{"compound": "Mg2Hg2S3Se", "space_group": "R3m, #160", "method": "PET-OMat-S (machine-learned potential)", "frequency of the lowest Γ-point optical mode (negative values denote imaginary frequencies) [cm^-1]": 21.50}
{"compound": "InAu2Sb", "space_group": "R-3m", "system": "+0.8% uniaxial strain along [1-100]", "method": "r²SCAN", "frequency of the lowest Γ-point optical mode (negative values denote imaginary frequencies) [cm^-1]": 79.55}
{"compound": "Mg2Zn2S3Te", "space_group": "Cmmm, #65", "system": "lattice fixed to that of Mg2Cd2S3Te", "method": "HSE06", "frequency of the lowest Γ-point optical mode (negative values denote imaginary frequencies) [cm^-1]": -141.7}
{"compound": "Ga3NSb2", "space_group": "I-4m2, #119", "system": "lattice fixed to that of In3NSb2", "method": "PET-OMAD-S (machine-learned potential)", "frequency of the lowest Γ-point optical mode (negative values denote imaginary frequencies) [cm^-1]": -138.3}
{"compound": "C54 RuAl2", "system": "+1.5% strain along [010], no Poisson relaxation", "method": "MACE-MPA-0 (machine-learned potential)", "frequency of the lowest Γ-point optical mode (negative values denote imaginary frequencies) [cm^-1]": 123.0}
{"compound": "In3AlP3Sb", "space_group": "R3m, #160", "system": "[0001], [11-20] shear strain component = +2.25%", "method": "r²SCAN", "frequency of the lowest Γ-point optical mode (negative values denote imaginary frequencies) [cm^-1]": 34.59}
{"compound": "orthorhombic yttrium indate", "method": "r²SCAN", "frequency of the lowest Γ-point optical mode (negative values denote imaginary frequencies) [cm^-1]": 46.16, "average electronic part of the relative permittivity": 4.222, "directionally averaged long-wavelength refractive index": 2.055}
{"compound": "SrZnSn", "space_group": "P6_3/mmc, #194", "method": "PBEsol", "frequency of the lowest Γ-point optical mode (negative values denote imaginary frequencies) [cm^-1]": 43.42}